DFT-r2SCAN predicts that NpPt6B2 [P6/mmm, no. 191] has a states at the Fermi level per eV per atom of its element (Np 6d) of 0.23, a states at the Fermi level per eV per atom of its element (Np 5f) of 0.58, a states at the Fermi level per eV per atom of its element (Pt 5d) of 0.23 and a states at the Fermi level per eV per atom of its element (B 2p) of 0.15.
DFT-r2SCAN gives La2Mg17Ru4 [I-42m, no. 121] an electrons per atom (filled shells, La 5d) of 2.9, a band centre from the Fermi level (filled shells, La 5d) of -2.33 eV, an electrons per atom (filled shells, La 4f) of 0.4, a band centre from the Fermi level (filled shells, La 4f) of -1.35 eV, an electrons per atom (filled shells, Ru 4d) of 8.0 and a band centre from the Fermi level (filled shells, Ru 4d) of -1.92 eV.
r²SCAN+rVV10 gives Cd3In2Se6 [R3, no. 146] an energy of formation of -0.70 eV/atom.
r²SCAN+rVV10 predicts that PbCN2 [Pnma, no. 62] has an electron mass (along c) of 0.45 m_e, an electron mass (along a) of 0.48 m_e and an electron mass (along b) of 0.65 m_e.